formula & symmetry & case & theory & remark & result \\
\hline
amorphous Ga2O3 & - & Ga atom (bonded to 4 O; to 5 O without the defect; 3.56 Å from the defect) at interstitial H (charge -1; as a hydroxyl; nearest metals Ga at 2.4 Å, Ga at 2.4 Å, Ga at 2.9 Å, Ga at 3.3 Å and Ga at 3.4 Å) & LAK on r2SCAN geometries & such values missed their lab check; a learned potential made the glass; metals trap two of the electrons; includes a lasting rearrangement of the glass & C_Q (e²qQ/h) of ⁷¹Ga 7.0 MHz \\
diffusion of the pair of substitutional Cl and a vacancy on Rh sites along the Σ3 (112)[1-10] symmetric tilt grain boundary in CsCl-type RhAl & - & - & RPBE & not checked against measurements & defect formation energy at the boundary minus that of the same defect in bulk RhAl -1.49 eV \\
Nb at the coincidence-site interface formed by Ru(0001) and WC-structure TaN(0001) with Ta termination & - & one impurity atom per 1.01 nm², near-coincidence match of 16:13 surface cells, in-plane rotation 13.9°, misfit accommodated by straining TaN 2.2% and 2.2% & DFT (r2SCAN) & this method missed its lab check; an idealized interface, with no sites tried inside the TaN; the host has moments that may be an artifact; the conductor would break within itself first & Rice-Wang ΔW_sep per solute, solute retained on the cleaved TaN surface (< 0 embrittling) 1.14 eV; ΔW_sep/A, solute on the TaN fracture surface 0.18 J m⁻² \\
Me-amd adsorbed on Si-terminated NiSi2(111) precovered with 15.6 Ni per nm² & - & 1.15 nm² cell, Me-amd: N,N'-dimethylacetamidinate & rev-vdW-DF2 & - & Bader charge on the adsorbate (net) -0.64 e; adsorption-induced work function change -1.14 eV; largest harmonic frequency of the adsorbed species 3085 cm^-1 \\
clean (111) surface of Cu2O & - & C atom (bonded to H, 2 C and Ru, and to Cu of the surface; one of 2 alike) of intact adsorbed Ru(EtCp)2, coverage 0.81 × 10¹⁴ cm⁻² & r2SCAN+rVV10 & another termination may be more stable; the surface is metastable, as it has a lower form & bonded C–H distance 1.08 Å; d_min(C–C) 1.45 Å; maximum C–C bond length 1.48 Å; bonded C–Ru distance 2.17 Å; adsorbate–surface C–Cu bond length 2.12 Å; height h above the top non-H atom of the adsorbate-free slab 1.5 Å \\
the reaction SiH3N(CH3)2* → SiH2N(CH3)2* + H* on Si-terminated MnP-type RhSi(011) (axes b < a < c) precovered with 10.1 F per nm² & - & 1.58 nm² cell & harmonic transition-state theory on RPBE//rev-vdW-DF2 & the layer has a lower arrangement that the search missed; the surface itself rearranges; counts from the reactant's rearranged layer; may include a further rebuilding of the surface; any barrier to entering the layer is left out; may be too fast, as any rise to the separated fragments isn't counted & log10 γ (reaction probability per gas-phase collision with the surface, no blocking by the layer, 300 °C) -8.4 \\
bilayer of WSiGeN4 (N-Ge-N-W-N-Si-N from the bottom) on MoSi2N4 in AbBcBbA CaAbAaC stacking & - & stacking listed bottom to top, anions in uppercase, layers strained to a common in-plane lattice constant & DFT (LDA) & not checked against measurements & relative energy with respect to AbBcBbA BcCaCcB stacking 5.44 meV per unit cell; d_int (distance between the layers' facing atomic planes) 2.951 Å; potential step (top vacuum minus bottom vacuum) 449.0 mV; wavenumber of the rigid-layer shear mode 14.6 cm^-1; interlayer breathing mode of rigid layers 25.4 cm^-1 \\
CW & P-6m2 & randomly distributed substitutional Cu on W sites, 11.8 defects per 100 lattice sites, i.e. 24% of the W sublattice, static lattice, directionally averaged & r2SCAN + Kubo-Greenwood on PBEsol geometries & - & ρ_0 264 μΩ·cm; residual resistivity per unit defect concentration 22 μΩ cm per % of sites \\
W & Im-3m & F atom adsorption on the (110) surface, unreconstructed vicinal (5 4 -1) surface, steps along [1-11], terrace width 11.6 Å, one F per 8.2 Å of step length, F at a mid-terrace site coordinated to 3 terrace W & DFT-PBEsol & converged only to about 0.04 eV & work function change relative to the clean surface -0.02 eV \\
Si2CN4 & Aea2 & Cr on C's site & DFT (r2SCAN) & - & minimum Cr–N interatomic distance in charge state -2 1.70 Å; Cr off-site displacement, q = -2 1.16 Å; minimum Cr–N interatomic distance in charge state -3 1.67 Å; Cr off-site displacement, q = -3 1.23 Å \\
Si-site B at the commensurate MoSi2(110)/TaN(0001) heterointerface, with tetragonal MoSi2 and N-terminated TaN of WC type & - & one impurity atom per 0.71 nm², near-coincidence match of 4:9 surface cells, in-plane rotation 0.1°, misfit accommodated by straining TaN 2.8% and 2.5% & DFT-PBEsol & the same calculation in r2SCAN missed its lab check; an idealized interface, with no sites tried inside the TaN; the fracture surfaces are metastable & Rice-Wang ΔW_sep per solute, solute retained on the cleaved MoSi2 surface (< 0 embrittling) -0.32 eV \\
a-HfO2/a-InGaZn4O7 stack & - & O atom (bonded to 3 Zn at 1.98 to 2.01 Å and 1 In at 2.22 Å; 3.4 Å from the defect's centre; 3.3 Å into the amorphous InGaZn4O7 from the interface) at an O vacancy with added N (charge -1; 0.9 Å into the amorphous InGaZn4O7 from the interface) in a stack & r2SCAN ΔSCF on HSE06 geometries & atoms' shifts narrowly missed their lab check; one small model of the interface & ΔBE (O 1s, same atom, with defect minus without) -0.02 eV \\
reaction HfH(NH2)(Cp)* → HfH(NH2)* + (Cp)* on Hf/N-terminated HfN(100) & - & - & RPBE//rev-vdW-DF2 & a much lower path may exist; DFT didn't follow the whole path & E_a from the adsorbed reactant 1.77 eV \\
TS3 for Si–Ge bond cleavage in Si(GeH3)(OH)2-GeH3 (SiGe cluster model) by aqueous HF2⁻ & - & 6 further explicit waters, etchant at 1 mol/L, associative path; at this point: H transfer & ωB97M-V/SMD//B3LYP-D4 & - & partial charge on the central Si from IAO population analysis 1.59 e; intrinsic atomic orbital (IAO) charge of the departing germanium -0.15 e \\
Ge dangling bond bonded to two Si atoms and one Ge atom near the interface between SiO2 and fully relaxed Si0.5Ge0.5(001) & - & 1.4 Å into the Si0.5Ge0.5 from interface 1, total charge 0, reaction: Ge• + H2O → Ge-OH + H & r2SCAN+rVV10 & one path at one site in one model; the released atom ends up bonded, not free; not checked against measurements & energy of the initial state with respect to the neutral dangling bond plus free H2O -0.24 eV; E_FS − E(DB⁰) − E(H2O, gas) 0.49 eV \\
AlOs & Pm-3m & Re substituting for Os & DFT (r2SCAN) & not checked against measurements & heat of solution of rhenium (references: bulk Re and bulk Os) 0.78 eV \\
fluorinated monoclinic HfO2(001), with 7.6 bridging F per nm² & - & N atom (in H6NSi2; bonded to 2 Si, and to Hf of the surface) of reacted trisilylamine (split into H6NSi2 (on Hf) and SiH3 (on O)), coverage 0.95 per nm² & HSE06 ΔSCF on r2SCAN+rVV10 geometries & its lab check passed, but had no case like this; one of several forms of this termination; the surface is metastable, as it has a lower form; other products may be lower & N 1s binding energy (referenced to the vacuum level of the adsorbate-free surface, calibrated to one measured line) 402.36 eV \\
amorphous In-Zn oxide (In:Zn = 1:5) & - & In atom (bonded to 5 O; 2.94 Å from the defect) at an O vacancy (charge +2; the missing O was bonded to 2 In and 2 Zn; nearest metals Zn at 2.3 Å, Zn at 2.4 Å, In at 2.4 Å, In at 2.7 Å and Zn at 2.9 Å) & LAK on r2SCAN geometries & such values missed their lab check, which had only other elements; a learned potential made the glass & ¹¹⁵In NMR quadrupolar coupling parameter C_Q 287 MHz \\
NiSi & Pnma & suspended (010)-oriented film, 3 nm in thickness,, 18 layers of atoms, upper face decorated with ordered nitrogen adatoms (3.5 nm⁻²), J ∥ [001], T = 300 K & RPBE on rescaled r2SCAN geometries & not checked against measurements & ballistic-limit G/W 13.3 G₀/nm; conductance per unit cross-section in the ballistic limit 0.338 ×10¹⁵ S/m²; ballistic G/A as a fraction of the bulk value 0.689; σ/σ_bulk (same constant τ) 0.462; ballistic conductance normalised by that of the bare film for the same transport direction 0.858 \\
reactant complex of the gas-phase reaction Mo((CH3)3CN)2(N(CH3)2)2 + SiH3OH → Mo((CH3)3CN)2(N(CH3)2)(OSiH3) + HN(CH3)2 & - & singlet; second reactant: a molecular model of a lone silanol, in its smallest model; surface modeled: silica & r2SCAN-D4//ωB97X-D3(BJ) & not checked against measurements & H_rel (298 K, separated reactants as zero) -38.3 kJ/mol \\
Al0.25Ga0.75N/GaN(0001) with the Al0.25Ga0.75N coherently strained to the substrate & - & N atom (bonded to 4 Ga at 1.91 to 1.97 Å; 2.4 Å from the defect's centre; 0.9 Å into the Al0.25Ga0.75N from the interface at the Ga face (0001) of GaN) at interstitial H (charge -1; 2.3 Å into the Al0.25Ga0.75N from the interface at the Ga face (0001) of GaN) in a stack & r2SCAN ΔSCF on HSE06 geometries & atoms' shifts narrowly missed their lab check; one small model of the interface; the alloy is an ordered stand-in & ΔBE (N 1s, same atom, with defect minus without) -0.73 eV \\
amorphous In-Zn oxide (In:Zn = 2:1) & - & O atom (bonded to 3 In and 1 Zn; 3.10 Å from the defect) at interstitial H (charge -1; as H on metal; nearest metals Zn at 2.0 Å, In at 2.0 Å, Zn at 2.0 Å, Zn at 2.3 Å and Zn at 3.1 Å) & DFT (r2SCAN) & not checked against measurements; a learned potential made the glass; it may ionize in a larger cell; usually not the lowest form at this charge; without the cell's charged background, about 0.2 eV higher per unit of positive charge; with the core hole its sign may differ & initial-state oxygen 1s core-electron binding energy minus its mean value in the film without defects 0.46 eV; initial-state oxygen 1s core-electron binding energy minus that of the same atom without the defect 0.01 eV \\
hexagonal La2O3 & P-3m1 & Al substituting for La adjacent to a La vacancy defect, charge state -3 & DFT (r2SCAN) & such values missed their lab check & O 1s binding energy shift relative to defect-free bulk in the initial-state approximation (single atom 1.3 Å from the defect centre) -0.67 eV; O 1s binding energy shift relative to defect-free bulk in the initial-state approximation (single atom 1.9 Å from the defect centre) -0.51 eV; initial-state O 1s core-level binding-energy shift relative to the perfect crystal, averaged over 2 atoms 2.9 Å from the defect center -0.22 eV; initial-state O 1s core-level binding-energy shift relative to the perfect crystal, averaged over 2 atoms 3.1 Å from the defect center -0.64 eV; initial-state O 1s BE shift vs. pristine bulk (one atom at 3.6 Å from the defect center, lower-valued of 2 distinct environments there) -0.60 eV; initial-state O 1s core-level binding energy shift relative to the pristine crystal for an atom 3.6 Å from the defect center (higher value of 2 inequivalent site types at that distance) -0.52 eV \\
gas-phase oxidative addition CuCp + CH3CH2I → Cu(C2H5)CpI & - & - & ωB97X-D3(BJ) & a species has a lower, rearranged form & Hirshfeld charge of the copper atom in the product 0.47 e \\